Calculated properties

PBEsol ΔSCF on r2SCAN+rVV10 geometries run on clean Mo(110), Nb atom (in Cl2Nb; bonded to 2 Cl, and to 4 Mo of the surface) of reacted NbCl5 (split into Cl2Nb (on Mo) and 3 × Cl (on Mo)), 0.89 nm⁻² coverage (remark: not checked against measurements; other products may be lower; less sure for a transition metal in a compound) finished: E_B(Nb 3d5/2) + Φ(adsorbate-free surface) − E_B(Nb 3d5/2 of Nb bonded to 5 Cl in gas-phase NbCl₅) = -6.12 eV